Simulation summary

Calculations on monoclinic BiGe$_{2}$SbSe$_{4}$Te (Cm) with HSE06 hybrid DFT (remark: doubtful: it includes the strain energy of another functional's geometry) yield a ΔH$_{mix}$ relative to Ge$_{2}$BiSbTe$_{5}$ (Cm) and Ge$_{2}$BiSbSe$_{5}$ (Cm) of 11.16 meV atom⁻¹.
Calculations on monoclinic BiGe$_{2}$SbSe$_{3}$Te$_{2}$ (Cm) with PBE+rVV10L (remark: doubtful: it includes the strain energy of another functional's geometry) yield a ΔH$_{mix}$ relative to Ge$_{2}$BiSbTe$_{5}$ (Cm) and Ge$_{2}$BiSbSe$_{5}$ (Cm) of 1.046 meV atom⁻¹.